With DFT (LDA), we obtain for orthorhombic Na2MgCl4 (space group No. 65) a computed bandgap of 4.91 eV.
Calculations on GeSiC2 (space group P-4m2) (-1.2% biaxial strain in the (001) plane) with PET-OMAD-S (machine-learned potential) yield an average κ_L at room temperature of 215.7 W/(m·K), a 300 K lattice thermal conductivity (LTC) transverse to the c axis of 230.1 W/(m·K), a c-axis lattice thermal conductivity at room temperature of 186.8 W/(m·K) and an average κ_L at room temperature (isotopically pure) of 360.0 W/(m·K).
With MACE-MPA-0 (machine-learned potential), we obtain for Ta3Mo (space group Cmcm) an atomic volume of 17.5 Å^3/atom.
With DFT-HSE06, we obtain for AgSbSn2 (space group P4/mmm) a near-Fermi-level density of states (DOS, window half-width ≈ 0.2 eV) of 0.563 states/eV per atom and an average Fermi velocity of 8.196 10⁵ m/s.